Mn2ZnSiS5 (Cmm2)
functional: r2SCAN
heat of formation: -0.96 eV atom⁻¹

NbS (niobium monosulfide) (P-6m2)
functional: r2SCAN
heat of formation: -1.07 eV atom⁻¹

Zr2SrO5 (Cmmm)
functional: r2SCAN
heat of formation: -3.54 eV atom⁻¹

Ni2Y2S5 (Immm)
functional: r2SCAN+rVV10
heat of formation: -1.50 eV atom⁻¹

SnSiO4 (Cmcm)
functional: r2SCAN+rVV10
heat of formation: -2.39 eV atom⁻¹

Fe2LuO4 (P2/m)
functional: r2SCAN+U
heat of formation: -2.42 eV atom⁻¹

MoAsO4 (P21/c)
functional: r2SCAN+U
heat of formation: -1.67 eV atom⁻¹

Al3Ir4Fe (P4/mmm)
functional: r2SCAN
heat of formation: -0.83 eV atom⁻¹